TaNa2CsSe4 (space group #121) was studied in DFT-LDA, where its mean atomic volume equals 30.5 A^3/atom. Within DFT (PBEsol), Ga3Al3P4Sb2 (space group P3m1) is found to have a mean atomic volume of 23.0 A^3/atom.